DFT results

formula & space group & system & method & result \\
\hline
Ag₄Sn & I4/m & - & r2SCAN & density of states within about 0.4 eV of the Fermi level 0.271 states/eV per atom; shear modulus (Hill average) 21.84 GPa; Young's modulus (Hill average) 60.71 GPa; elastic constant C11 114.0 GPa; elastic constant C12 78.25 GPa; elastic constant C13 83.72 GPa \\
ZrTiGeSi₃ & C222₁ & neutral antisite zirconium on the silicon sublattice (14-fold site), calculated in a cell of 36 atoms & r2SCAN+SOC & density of states within about 0.4 eV of the Fermi level 0.393 states/eV per atom \\